Calculations on rhombohedral ordered In0.2Ga0.8P0.4Sb0.6 (R3m, no. 160) (pressure: 2 GPa) with r²SCAN yield an electronic density of states near the Fermi level (within about 0.2 eV) of 0.027 states/eV per atom.
With PET-MAD-S 1.6 (machine-learned potential), we obtain for ZrVPb (I4/mmm) a lowest Γ-point phonon frequency excluding acoustic modes (imaginary reported as negative) of 44.18 1/cm.
Calculations on trigonal Ag2In2LaMg (P-3m1, no. 164) with PBEsol yield a formation energy from the elements of -0.3 eV atom⁻¹.
With r²SCAN, we obtain for rhombohedral B2BaGeO6 (R-3, no. 148) (+1.5% [0001] uniaxial strain) a strain energy of 0.632 meV/atom and a uniaxial stress (tension positive) of 1.191 GPa.
With PBEsol, we obtain for Ge2Si3 (Cm) (remark: without LO-TO splitting) a maximum zone-center phonon frequency (no LO-TO splitting) of 488 1/cm.
Calculations on rhombohedral N4Sn3 (R-3m, no. 166) with PBEsol yield an average volume per atom of 13 Å^3/atom.
Calculations on orthorhombic Al3Cd2La6Zn (Cmmm, no. 65) with HSE06 yield an electronic density of states near the Fermi level (within about 0.4 eV) of 0.592 states/eV per atom, a Hill shear modulus of 28.36 GPa, a Young's modulus E in the Hill approximation of 71.16 GPa, a maximum phonon frequency at Γ (simulation cell) of 237.2 1/cm, a mixing energy relative to La2AlCd and La2AlZn in the P4/mmm structure of 4.672 meV/atom and a Poisson's ratio (Voigt–Reuss–Hill average) of 0.255.
Calculations on orthorhombic GaSi (Amm2, no. 38) with PBEsol yield a formation energy from the elements of 0.2 eV atom⁻¹.